Simulation summary

[HSE06 fit to orders] 3R-CuFeO2, transition: Néel: Curie–Weiss temperature Θ_CW from a spin-model fit to HSE06 energies of magnetic orders = 32 K